Calculated properties

Zn3FeAlO6 [R3m, no. 160] was studied in r2SCAN+U, where its density equals 5.16 g/cm³ and its energy above competing phases equals 130 meV/atom. Within HSE06, Pb2(C2O4)F2 [C2/m, no. 12] is found to have a calculated least direct gap of 4.60 eV. TiWP [P-62m, no. 189] was studied in PBE, where its formation energy equals -0.78 eV/atom. Within r2SCAN, YIrSi3 [I4mm, no. 107] is found to have a magnetic moment of 0.00 μB/atom.